Q: What does r²SCAN+rVV10 give for Si0.5Ge0.5(100)-(2×1), with one H on each dimer atom, after adsorbing 0.8 HCl per nm² (1.23 nm² cell) (remark: a rebuilt layer, which a real surface needn't reach; one random arrangement of the alloy; this method missed its lab check on level shifts)?
A: The highest occupied level of the slab (relative to vacuum) is -5.25 eV and the lowest unoccupied level of the slab (relative to vacuum) is -3.75 eV.